Computed values

DFT (r2SCAN) predicts that Y<sub>3</sub>ZnGa<sub>3</sub>Ge<sub>2</sub> [#189] has a calculated band gap of 0.00 eV.
DFT (r2SCAN) predicts that Cd2Sb2O7 [Imma] has a calculated band gap of 1.51 eV.
r²SCAN+U gives CuAuF<sub>6</sub> [#14] a calculated band gap of 1.00 eV.
hybrid DFT (HSE06) predicts that Fe<sub>3</sub>Nb(PO<sub>4</sub>)<sub>6</sub> [#146] has a calculated band gap of 0.00 eV.
DFT (r2SCAN) predicts that Sc<sub>2</sub>TaRu<sub>5</sub>Si<sub>2</sub> [#127] has a calculated band gap of 0.00 eV.
DFT (r2SCAN) gives Ti<sub>4</sub>GaC<sub>2</sub>Sb [#187] a calculated band gap of 0.00 eV.
DFT (r2SCAN) predicts that NaCaBeSi2O6F [P212121] has a calculated band gap of 6.19 eV.
hybrid DFT (HSE06) gives CaEuSe<sub>2</sub> [#166] a calculated band gap of 1.22 eV.